Calculated properties

* cubic wolfram (Im-3m, #229), [1-10]-oriented step edge on the (110) face, mean for W atoms coordinated by 10 atoms within 3.28 Å, non-reconstructed (5 5 -2) vicinal with single-height steps separating terraces of width 7.9 Å: DFT (PBEsol) outward relaxation perpendicular to the vicinal surface relative to the bulk-terminated position -0.08 Å, average relative bond-length change Δd/d_bulk -1.6 %, centroid of the occupied d-projected DOS with respect to EF -2.50 eV